{"formula": "Li4NF", "sg": "I41/a", "case": "neutral F interstitial, 24-atom cell", "xc": "GGA-PBEsol", "total spin magnetic moment of the cell [Bohr magnetons]": 1, "maximum site-projected spin moment [Bohr magnetons]": 0.237}
{"formula": "Sb4Te3Se3", "sg": "No. 1", "case": "neutral Sb vacancy (site 3 of 4), relative to the pure elements, supercell of 30 atoms", "xc": "PET-OMAD-S (machine-learned potential)", "energy of formation [eV]": 1.31}
{"formula": "CuAu-ordered Ga2PAs", "sg": "No. 115", "xc": "LDA", "a-axis length [Å]": 3.886, "c [Å]": 5.497}
{"formula": "Sc6AlInN8", "sg": "No. 3", "xc": "PET-OMAD-S (machine-learned potential)", "transverse sound velocity vt of the polycrystalline aggregate [km/s]": 5.279, "Debye temperature from elastic constants [K]": 782.3}
{"formula": "Ba2ScGaO4F2", "sg": "I4/mmm", "xc": "GGA-PBEsol", "conduction-band effective mass [m_0]": 0.44}
{"formula": "InAg3O2", "sg": "No. 166", "case": "substitutional Mg on the In site, substitution level 1/4", "xc": "r²SCAN", "remark": "doubtful: it includes the strain energy of another functional's geometry", "substitutional energy [eV]": -1.73}
{"formula": "PdSe2", "sg": "Pa-3", "xc": "LDA", "density of states within about 0.4 eV of the Fermi energy [states/eV per atom]": 0.577}
{"formula": "tetragonal WSi2", "sg": "I4/mmm", "case": "(001) surface, 3.9 Å film", "xc": "GGA-PBEsol", "density of states within about 0.2 eV of the Fermi energy [states/eV per atom]": 1.125}
{"formula": "copper cobalt sulfide", "sg": "No. 141", "xc": "GGA-PBEsol", "a-axis length [Å]": 6.597, "c [Å]": 9.325}
{"formula": "(010)-oriented HfVO4 surface", "sg": "No. 65", "case": "film 10.0 angstroms in thickness", "xc": "GGA-PBE", "remark": "doubtful", "magnetic moment per atom [Bohr magnetons per atom]": 0.17}
{"formula": "(010)-oriented TiGeSi surface", "sg": "No. 43", "case": "film 6.4 angstroms in thickness", "xc": "GGA-PBEsol", "density of states within about 0.2 eV of the Fermi energy [states/eV per atom]": 0.969}
{"formula": "(110)-oriented half-Heusler titanium nickel stannide surface", "case": "film 10.4 angstroms in thickness", "xc": "MACE-MPA-0+D3(BJ) (machine-learned potential)", "surface formation energy [J/m2]": 2.14}
{"formula": "Mn2VSbTe5", "sg": "P3m1", "xc": "PBE+D3(BJ)", "cell volume per atom [Å³ per atom]": 25.3}
{"formula": "(110)-oriented PbSnTe2 surface", "sg": "No. 123", "case": "film 6.4 angstroms in thickness", "xc": "HSE06", "computed energy band gap [eV]": 1.25}
{"formula": "(100)-oriented InGaP2 surface", "sg": "No. 31", "case": "film 6.0 angstroms in thickness", "xc": "GGA-PBEsol", "electron affinity (EA) [eV]": 4.76}
{"formula": "InAl5N6", "sg": "No. 156", "case": "substitutional C on the N site (site 6 of 6), substitution level 1/24", "xc": "PBEsol+D3", "remark": "doubtful: it includes the strain energy of another functional's geometry", "substitutional energy [eV]": 3.93}